r2SCAN+rVV10 gives tetragonal BeGa2Se4 in I-4 an electrons' least distance to the next band, among the states near their edge of 0.39 eV, an electron mass in the lightest direction of 0.24 mₑ, an electron mass in the heaviest direction of 0.49 mₑ, a distance from the electrons' edge to the other spin's of 0.00 eV, an electrons' distance to the next band at their edge of 0.44 eV and a holes' least distance to the next band, among the states near their edge of 0.00 eV.
r2SCAN+rVV10 predicts that tetragonal ordered Mg0.75Zn0.25Se in I-42m has an electrons' least distance to the next band, among the states near their edge of 0.66 eV, an electron mass in the lightest direction of 0.20 mₑ, an electron mass in the heaviest direction of 0.21 mₑ, a distance from the electrons' edge to the other spin's of 0.00 eV, an electrons' distance to the next band at their edge of 0.73 eV and a holes' least distance to the next band, among the states near their edge of 0.00 eV.
r2SCAN+rVV10 gives SrMgS2 in R-3m an electrons' least distance to the next band, among the states near their edge of 1.69 eV, an electron mass in the lightest direction of 0.44 mₑ, an electron mass in the heaviest direction of 0.45 mₑ, a distance from the electrons' edge to the other spin's of 0.00 eV, an electrons' distance to the next band at their edge of 1.71 eV and a holes' least distance to the next band, among the states near their edge of 0.15 eV.
r2SCAN+rVV10 gives orthorhombic SiS2 (silicon(IV) sulfide) in Fdd2 an electrons' least distance to the next band, among the states near their edge of 0.00 eV, an electron mass in the lightest direction of 0.36 mₑ, an electron mass in the heaviest direction of 7.67 mₑ, a distance from the electrons' edge to the other spin's of 0.00 eV, an electrons' distance to the next band at their edge of 0.17 eV and a holes' least distance to the next band, among the states near their edge of 0.00 eV.
r2SCAN+rVV10 gives trigonal AsS3 in P321 an electrons' least distance to the next band, among the states near their edge of 0.21 eV, an electron mass in the lightest direction of 1.72 mₑ, an electron mass in the heaviest direction of 1.98 mₑ, a distance from the electrons' edge to the other spin's of 0.00 eV, an electrons' distance to the next band at their edge of 0.67 eV and a holes' least distance to the next band, among the states near their edge of 0.73 eV.
r2SCAN+rVV10 gives monoclinic CsGeSe2 in C2/m an electrons' least distance to the next band, among the states near their edge of 1.05 eV, an electron mass in the lightest direction of 0.48 mₑ, an electron mass in the heaviest direction of 1.47 mₑ, a distance from the electrons' edge to the other spin's of 0.00 eV, an electrons' distance to the next band at their edge of 1.54 eV and a holes' least distance to the next band, among the states near their edge of 0.04 eV.
r2SCAN+rVV10 predicts that rhombohedral NaYS2 (sodium yttrium sulfide) in R-3m has an electrons' least distance to the next band, among the states near their edge of 2.69 eV, an electron mass in the lightest direction of 0.50 mₑ, an electron mass in the heaviest direction of 0.70 mₑ, a distance from the electrons' edge to the other spin's of 0.00 eV, an electrons' distance to the next band at their edge of 3.16 eV and a holes' least distance to the next band, among the states near their edge of 0.00 eV.
r2SCAN gives wurtzite carborundum (remark: or more) an electrons' least distance to the next band, among the states near their edge of 5.00 eV and an electrons' distance to the next band at their edge of 5.00 eV.
r2SCAN+rVV10 gives monoclinic RbGaSe2 in C2/c an electrons' least distance to the next band, among the states near their edge of 0.48 eV, an electron mass in the lightest direction of 0.47 mₑ, an electron mass in the heaviest direction of 4.70 mₑ, a distance from the electrons' edge to the other spin's of 0.00 eV, an electrons' distance to the next band at their edge of 0.93 eV and a holes' least distance to the next band, among the states near their edge of 0.07 eV.